Computed values

Crystal; Symmetry; Case; Method; Remark; Energy referenced to the state obtained from a ferromagnetic (FM) initial guess [meV per Cr atom]
CuAl2-type chromium diantimonide; -; collinear AFM, moments changing sign from one (001) plane to the next; revTPSS; doubtful: it includes the strain energy of another functional's geometry; 217.8
TaCrN2; P3m1; no spin; SCAN; doubtful: it includes the strain energy of another functional's geometry; 325.9